Cu2POF5 [Imm2] was studied in SevenNet-0 (machine-learned potential), where its volume equals 15 Å³ per atom.
B8 AlP (at 8 GPa) was studied in GFN1-xTB (tight binding), where its volume equals 16 Å³ per atom.
monoclinic K2GeBr4 [C2/m] (-0.5% biaxial strain in the (001) plane) was studied in BEEF-vdW, where its volume equals 34 Å³ per atom.
cubic LiTiRhPb [F-43m] (+1% uniaxial strain along [001]) was studied in AM05, where its volume equals 16 Å³ per atom.